Simulation summary

formula  case  functional  remark  result  experiment
β-Ga₂O₃ (100) with a TiPt₈ overlayer  -  r2SCAN with HSE06 band edges  this method failed its lab check  n-type Schottky barrier height 0.42 eV; p-type Schottky barrier height 3.77 eV  -
Cd₀.₈₇₅Mg₀.₁₂₅Se/GaAs₀.₁₈₇₅Sb₀.₈₁₂₅ heterojunction, coherently strained to (110)-oriented Cd₀.₈₇₅Mg₀.₁₂₅Se  -  HSE06 with spin–orbit coupling  this method failed a lab check: barrier for electrons  CBO (GaAs₀.₁₈₇₅Sb₀.₈₁₂₅ relative to Cd₀.₈₇₅Mg₀.₁₂₅Se) 0.272 eV  -
R-3c NdAlO₃ (0001)/R-3m AgScO₂ (0001) junction  -  r2SCAN+rVV10  -  ideal work of separation 1.68 J m⁻²; shortest interatomic distance across the interface 2.07 Å; interfacial dipole 1.87 eV  -
interface between crystalline VZrN₂ and amorphous HfO₂  -  r²SCAN  a learned potential made the glass  vacuum work function of the separated metal slab 2.793 eV; unrelaxed W_sep 2.245 J m⁻²  -
Zr3Co on AlN(0001)  -  r²SCAN  -  γ_int 1.40 J m⁻²  -
P-6m2 NbN (10-10) on a Pbam Ca₂SnO₄ (111) substrate  -  r2SCAN+rVV10 with HSE06 band edges  this method failed a lab check: a barrier's change between two metals on one substrate  n-type Schottky barrier height 1.16 eV; p-type Schottky barrier height 3.31 eV  -
MgS₀.₅₆₂₅Te₀.₄₃₇₅/Zn₀.₁₂₅Cd₀.₈₇₅S₀.₄₃₇₅Te₀.₅₆₂₅ heterojunction, coherently strained to (001)-oriented ZnTe  -  HSE06 with spin–orbit coupling  -  CBO (Zn₀.₁₂₅Cd₀.₈₇₅S₀.₄₃₇₅Te₀.₅₆₂₅ relative to MgS₀.₅₆₂₅Te₀.₄₃₇₅) -1.115 eV; VBO (MgS₀.₅₆₂₅Te₀.₄₃₇₅ relative to Zn₀.₁₂₅Cd₀.₈₇₅S₀.₄₃₇₅Te₀.₅₆₂₅) -0.537 eV; calculated energy gap of MgS₀.₅₆₂₅Te₀.₄₃₇₅ 2.927 eV; calculated energy gap of Zn₀.₁₂₅Cd₀.₈₇₅S₀.₄₃₇₅Te₀.₅₆₂₅ 1.275 eV  -
CdZnTe₂ (001) with an IrO₂ overlayer  -  r2SCAN with HSE06 band edges  this method failed a lab check: a barrier's change between two contacts on one III–V crystal; this method failed a lab check: a barrier's change between two nitrides or other such compounds on Si or Ge  n-type Schottky barrier height 1.18 eV; p-type Schottky barrier height 0.30 eV  -
In₀.₃₁₂₅Al₀.₆₈₇₅As/In₀.₁₈₇₅Ga₀.₈₁₂₅As₀.₃₇₅Sb₀.₆₂₅ heterojunction, coherently strained to (001)-oriented InP  -  HSE06 with spin–orbit coupling  -  CBO (In₀.₁₈₇₅Ga₀.₈₁₂₅As₀.₃₇₅Sb₀.₆₂₅ relative to In₀.₃₁₂₅Al₀.₆₈₇₅As) -0.325 eV; VBO (In₀.₃₁₂₅Al₀.₆₈₇₅As relative to In₀.₁₈₇₅Ga₀.₈₁₂₅As₀.₃₇₅Sb₀.₆₂₅) -0.913 eV; calculated energy gap of In₀.₃₁₂₅Al₀.₆₈₇₅As 1.709 eV; calculated energy gap of In₀.₁₈₇₅Ga₀.₈₁₂₅As₀.₃₇₅Sb₀.₆₂₅ 0.471 eV  -
amorphous SiO₂/largely crystalline HfO₂ with a mixed oxide layer of 50% Tb and 50% Tm  -  r2SCAN with HSE06's opening  a learned potential made the glass; 4f levels left out  calculated slab energy gap (E_c − E_v) 4.960 eV  -
Pm-3m FeNi₃ (100)/P4/nmm ZrS (001) junction  -  r2SCAN+rVV10  -  ideal work of separation 2.62 J m⁻²; shortest interatomic distance across the interface 2.36 Å; ΔΦ (FeNi₃ relative to ZrS) 1.44 eV  -
Pnma SrHfO₃ (010)/Pnma SrRuO₃ (010) junction  -  r2SCAN+rVV10  an idealized interface; this method failed its lab check  static (relaxed-ion) inverse interfacial capacitance 0.6 m²/F; additional equivalent oxide thickness (EOT) including ionic relaxation 0.2 Å  -
F-43m InSb (110)/C2/m Sc₂Si₂O₇ (010) junction  -  r2SCAN+rVV10  -  ideal work of separation 0.45 J m⁻²; shortest interatomic distance across the interface 2.29 Å; interfacial dipole 1.12 eV  -
P-4m2 InGaAs2(112) [zincblende (110)] on R-3m Sr2NBr(10-14)  -  r2SCAN+rVV10 with HSE06 band edges  -  VBO (InGaAs₂ relative to Sr₂NBr) 0.71 eV; CBO (InGaAs₂ relative to Sr₂NBr) -1.61 eV  -
β-In₀.₅Ga₁.₅O₃/β-Al₀.₂₅In₀.₅Ga₁.₂₅O₃ heterojunction, coherently strained to (−201)-oriented β-In₀.₅Ga₁.₅O₃  -  a dielectric-dependent hybrid with spin–orbit coupling  this method failed a lab check: barrier for holes  VBO (β-In₀.₅Ga₁.₅O₃ relative to β-Al₀.₂₅In₀.₅Ga₁.₂₅O₃) -0.059 eV  -
I4/mmm VNi₃ (001) on a Pnnm RuSb₂ (101) substrate  -  r2SCAN+rVV10 with HSE06 band edges  this method failed a lab check: a barrier's change between two metals on one substrate  n-type Schottky barrier height 0.13 eV; p-type Schottky barrier height 0.39 eV  -
interface between amorphous Ho₀.₉Ga₀.₁O₁.₅ and GaN  -  r2SCAN with hybrid band edges  a learned potential made the glass; this method failed a lab check: barrier for electrons; 4f levels left out  CBO (Ho₀.₉Ga₀.₁O₁.₅ relative to GaN) 1.408 eV  -
Si_In at the Au(001)/InP(001) interface  1.43×10¹⁴/cm²  HSE  a nearly equal site gives another shift; the Fermi level reaches a band edge; an idealized interface; the same calculation in r2SCAN failed its lab check on Si and Ge  n-type SBH modulation by the interfacial dopant, relative to the undoped contact -0.58 eV  -
In₀.₆₈₇₅Al₀.₂₅Ga₀.₀₆₂₅P/InAs₀.₁₂₅P₀.₈₇₅ heterojunction, coherently strained to (001)-oriented InP  -  HSE06 with spin–orbit coupling  -  CBO (InAs₀.₁₂₅P₀.₈₇₅ relative to In₀.₆₈₇₅Al₀.₂₅Ga₀.₀₆₂₅P) -0.379 eV; VBO (In₀.₆₈₇₅Al₀.₂₅Ga₀.₀₆₂₅P relative to InAs₀.₁₂₅P₀.₈₇₅) -0.126 eV; calculated energy gap of In₀.₆₈₇₅Al₀.₂₅Ga₀.₀₆₂₅P 1.739 eV; calculated energy gap of InAs₀.₁₂₅P₀.₈₇₅ 1.234 eV  -
F-43m InAs (100)/F-43m GaSb (100) heterojunction, coincidence cell 2  -  r2SCAN+rVV10  -  VBO (InAs relative to GaSb) -0.60 eV  the interface of GaSb with InAs: valence band offset 0.51 eV (in size, InAs grown on GaSb)
GaSb (100) with a Hf₃Rh₅ overlayer  -  r2SCAN with HSE06 band edges  this method failed its lab check  n-type Schottky barrier height 0.34 eV; p-type Schottky barrier height 0.19 eV  -
F-43m ZnSe(110) on F-43m AlP(110)  -  r2SCAN+rVV10 with dielectric-dependent hybrid r2SCAN band edges  -  VBO (ZnSe relative to AlP) -0.10 eV  -
Pnma YScO₃ (110)/R-3c TeO₃ (01-12) heterojunction  -  r2SCAN+rVV10 with HSE06 band edges  -  VBO (YScO₃ relative to TeO₃) 0.29 eV; CBO (YScO₃ relative to TeO₃) 3.45 eV  -
Si (111) with a TiSi₂ overlayer, with Sc segregated at the interface  -  r²SCAN  -  γ_int 0.92 J m⁻²  -
monolayer BiOI on Nb(110)  -  r2SCAN+rVV10 with HSE06 band edges  the sheet didn't stay whole; this method failed a lab check: a barrier's change between two contacts, against spectra  p-type Schottky barrier height 2.71 eV  -
CuAu (101) bonded to B-terminated HfB₂ (0001)  -  r2SCAN+rVV10  -  ideal work of separation 3.22 J m⁻²; W_adh (upper limit 2 × metal surface energy) 2.81 J m⁻²; Young–Dupré contact angle 0 deg; interface spacing 1.98 Å  -
Pm-3m AuZn (110)/Cmc2₁ Ge₂ON₂ (110) junction  -  r2SCAN+rVV10  -  shortest interatomic distance across the interface 1.95 Å; interfacial dipole -0.20 eV  -
Cd on AlGaN2(10-10)  -  r²SCAN  -  γ_int 1.53 J m⁻²  -
I4/mmm Pt₂Si (100) on a P4₃2₁2 Cu₂S (101) substrate  -  r2SCAN+rVV10 with HSE06 band edges  this method failed a lab check: a barrier's change between two metals on one substrate  n-type Schottky barrier height 0.71 eV; p-type Schottky barrier height 0.60 eV  -
W (110) bonded to graphite-type C (0001)  -  r2SCAN+rVV10  -  interface spacing 2.17 Å  -
F-43m CuCl (100)/F-43m ZnS (100) heterojunction, coincidence cell 2  -  HSE  this method missed its lab check  VBO (CuCl relative to ZnS) 0.98 eV; CBO (CuCl relative to ZnS) -0.07 eV  -
Pm-3m Ti₃AlC (110)/Fd-3m HfMo₂ (110) junction  -  r2SCAN+rVV10  -  ideal work of separation 5.22 J m⁻²; shortest interatomic distance across the interface 2.61 Å; ΔΦ (Ti₃AlC relative to HfMo₂) -0.51 eV  -